Calculated properties

| compound | case | method | remark | result |
|---|---|---|---|---|
| amorphous SiO2 with 4.1 OH per nm² | reaction Mo(CO)6 → Mo(CO)5* + CO at a full inhibitor layer of 2,2,6,6-tetramethyl-3,5-heptanedione (enol) (bound by Hthd + OH* → C11H19O2* + H2O; 1.4 per nm²), 1.45 nm² cell | ωB97M-V//r2SCAN+rVV10 | not checked against measurements; one patch of a glass that a learned potential made; the reference layer relaxed to a lower form; the separated products may be too high; the slab has a lower form | reaction energy between isolated reactants and isolated products 0.61 eV |
| the reaction cyclo[C(CH2CH3)CH2CH2CH2CH2CH2]* → cyclo[C(CH2CH3)CH2CH2CH2CH2CH]* + H* on Ru(0001) | - | optB88-vdW//rev-vdW-DF2 | not checked against measurements | energy change of the surface reaction, each species adsorbed on its own -0.48 eV |
| surface reaction Mo(N(CH3)2)4(ads) → Mo(CH3NCH2)(N(CH3)2)3(ads) + H(ads) on Mo(110) at a preadsorbed B coverage of 24.0 nm⁻² | 1.75 nm² cell | r2SCAN+rVV10//rev-vdW-DF2 | this method puts whole depositions too far uphill; the search may have missed a lower arrangement of the layer | energy change of the surface reaction, each species adsorbed on its own -0.97 eV |
| monoclinic ZrO2(001) with a bridging hydroxyl coverage of 7.5 OH/nm² | reaction O-H* + Hf(NMe2)4 → O-Hf(NMe2)3* + HNMe2 (first ligand exchange), 1.07 nm² cell | RPBE//r2SCAN+rVV10 | not checked against measurements | energy of the separated products relative to the separated reactants 0.04 eV; energy of the separated products relative to the separated reactants, at the best site found -0.35 eV; pre-desorption reaction energy, from separated reactants to adsorbed products 0.50 eV; E_des of the gaseous product -0.46 eV |
| amorphous HfO2 with 6.7 OH/nm² | reaction O-H* + HfCp2Cl2 → O-Hf(C5H5)2Cl* + HCl (HfCp2Cl2 = dichlorobis(cyclopentadienyl)hafnium) at a full inhibitor layer of acetylacetone (enol) (bound by Hacac + OH* → C5H7O2* + H2O; 3.3 per nm²), less one molecule per cell,, 1.19 nm² cell | rev-vdW-DF2//r2SCAN+rVV10 | not checked against measurements; a spectator ligand has slipped on or left its metal; one patch of a glass that a learned potential made | reaction energy between isolated reactants and isolated products 2.71 eV |
| SiBr2CH3* → CH3* + SiBr2* on the Si-terminated C49-TiSi2(021) surface (a < c < b) | - | rev-vdW-DF2 | not checked against measurements | energy change of the surface reaction, each species adsorbed on its own -0.29 eV |
| elementary step CH3O* + * → HCHO* + H* on W(110) | - | rev-vdW-DF2 | not checked against measurements | energy change of the surface reaction, each species adsorbed on its own -0.39 eV |
| elementary step HCHO* + * → CH2* + O* on Rh(111) | - | optB88-vdW//rev-vdW-DF2 | not checked against measurements | energy change of the surface reaction, each species adsorbed on its own -0.24 eV |